Calculated properties

Calculations on H_ad on Cp/Ru(10-15) with a Cp surface density of 2.4 nm⁻² (1.69 nm² cell) with rev-vdW-DF2 (remark: the search may have missed a lower arrangement of the layer) yield a shortest bond from adsorbate H to surface Ru of 1.81 Å.